Simulation summary

free-standing (010) slab of monoclinic (P21/c) ZrO2 with 6 cation layers, exchange of one O for 2 F on both faces, 2 per face per 27 Å² cell / r²SCAN+rVV10 (remark: not checked against measurements; the k-mesh can miss a band edge) / EA (bulk band edge, mean of both faces) 4.90 eV
free-standing (011) slab of monoclinic (P21/c) HfO2 with 8 cation layers, with 3 adsorbed H2O per face in a 37 Å² surface unit cell / r²SCAN+rVV10 (remark: not checked against measurements; sensitive to the arrangement of H; the k-mesh can miss a band edge) / EA (bulk band edge, mean of both faces) 1.34 eV
a free-standing (111) film of 2 cation layers cut from polar orthorhombic (Pca21) Hf0.5Zr0.5O2, polar axis c, Hf and Zr in alternate planes, with 4 H2O taken up on each face per 45 Å² cell / r²SCAN+rVV10 (remark: not checked against measurements; some molecules are loosely bound and turn easily; sensitive to the arrangement of H; the k-mesh can miss a band edge) / Eea relative to the bulk conduction-band edge (positively polarised face) 1.17 eV / Eea relative to the bulk conduction-band edge (negatively polarised face) 1.48 eV